DFT results

We ran r2SCAN on the In self-interstitial (In_i) in In2Mo3O12 (indium molybdate) (Pbcn, No. 60) and found that its binding energy of one added In atom is -1.37 eV, its volume that one added In atom takes up is 15.5 Å³ and its change of the cell's net moment with one In atom added is 1 μB.